DFT results

crystal  symmetry  functional  r2SCAN band gap with spin-orbit coupling [eV]
C13H8CuN7S  P21/m  r2SCAN + spin-orbit coupling  0.46